DFT results

(43-71) twin boundary in Mg-type Ru by DFT-r2SCAN (remark: not checked against measurements) -> work of separation to the crystal's plain, relaxed faces 5.32 J/m², work of cleaving the perfect crystal on the boundary's planes 7.14 J/m²
the Σ15 (5-12)[11-2] symmetric tilt grain boundary in rock-salt MgO by DFT-r2SCAN (remark: not checked against measurements) -> work of separation to the crystal's plain, relaxed faces 2.30 J/m², work of cleaving the perfect crystal on the boundary's planes 4.64 J/m²
Σ3 [1-10] asymmetric tilt grain boundary with boundary planes (774) and (558) in bcc Ta by DFT-r2SCAN (remark: not checked against measurements; may depend on the cell's size) -> work of separation to the crystal's plain, relaxed faces 4.52 J/m²
Σ19 (331)[1-10] symmetric tilt grain boundary in diamond-cubic Ge by DFT-r2SCAN (remark: not checked against measurements) -> work of separation to the crystal's plain, relaxed faces 2.27 J/m², work of cleaving the perfect crystal on the boundary's planes 2.54 J/m²
Σ51 (117)[1-10] symmetric tilt grain boundary in bcc W by DFT-r2SCAN (remark: not checked against measurements) -> work of separation to the crystal's plain, relaxed faces 5.66 J/m², work of cleaving the perfect crystal on the boundary's planes 8.36 J/m²
Σ33(554)[1-10] symmetric tilt GB in fcc Al by DFT-r2SCAN (remark: not checked against measurements) -> work of separation to the crystal's plain, relaxed faces 1.52 J/m², work of cleaving the perfect crystal on the boundary's planes 1.97 J/m²
the (10-12) twin boundary in WC-type WC by DFT-r2SCAN (remark: not checked against measurements) -> work of separation to the crystal's plain, relaxed faces 6.82 J/m², work of cleaving the perfect crystal on the boundary's planes 9.25 J/m²
Σ9 (114)[1-10] symmetric tilt grain boundary in rock-salt TiN by DFT-r2SCAN (remark: not checked against measurements) -> work of separation to the crystal's plain, relaxed faces 2.18 J/m², work of cleaving the perfect crystal on the boundary's planes 4.74 J/m²
Σ7 (321)[-111] symmetric tilt grain boundary in diamond-cubic C by DFT-r2SCAN (remark: not checked against measurements) -> work of separation to the crystal's plain, relaxed faces 7.74 J/m², work of cleaving the perfect crystal on the boundary's planes 11.90 J/m²
Σ11 (995)/(-3 -3 13)[1-10] asymmetric tilt grain boundary in diamond-cubic Si by DFT-r2SCAN (remark: not checked against measurements) -> work of separation to the crystal's plain, relaxed faces 2.78 J/m², work of cleaving the perfect crystal on the boundary's planes 3.55 J/m²
the (21-33) twin boundary in AlB2-type TiB2 by DFT-r2SCAN (remark: not checked against measurements) -> work of separation to the crystal's plain, relaxed faces 3.21 J/m², work of cleaving the perfect crystal on the boundary's planes 6.85 J/m²
(-103) twinning interface in monoclinic HfO2 by DFT-r2SCAN (remark: not checked against measurements; a lower structure may exist; may depend on the cell's size) -> work of separation to the crystal's plain, relaxed faces 3.12 J/m²
Σ51(117) symmetric tilt grain boundary with a [1-10] rotation axis in fcc Ag by DFT-r2SCAN (remark: not checked against measurements) -> work of separation to the crystal's plain, relaxed faces 1.69 J/m², work of cleaving the perfect crystal on the boundary's planes 2.13 J/m²
Σ3 [1-10] (11-1)/(-1-15) ATGB in rocksalt TaC by DFT-r2SCAN (remark: not checked against measurements) -> work of separation to the crystal's plain, relaxed faces 4.67 J/m², work of cleaving the perfect crystal on the boundary's planes 6.74 J/m²
Σ9 (111)/(-1-15)[1-10] asymmetric tilt grain boundary in rock-salt HfN by DFT-r2SCAN (remark: not checked against measurements; a lower structure may exist) -> work of separation to the crystal's plain, relaxed faces 2.89 J/m²
hcp-Os symmetric tilt GB, GB plane (10-14), tilt axis [1-210] by DFT-r2SCAN (remark: not checked against measurements) -> work of separation to the crystal's plain, relaxed faces 5.41 J/m², work of cleaving the perfect crystal on the boundary's planes 7.64 J/m²